GeSi3 (space group P-4m2), Ti on the Si site, at the 2g position of the ordered alloy, a site surrounded by 2 Si and 2 Ge atoms at 2.38 Å on average by DD-RSH-CAM → distance from the Ti atom to its nearest neighbour, Si (charge 0) 2.49 Å, displacement of the Ti atom from the lattice site (charge 0) 0.03 Å, distance from the Ti atom to its nearest neighbour, Si (charge -1) 2.52 Å, displacement of the Ti atom from the lattice site (charge -1) 0.03 Å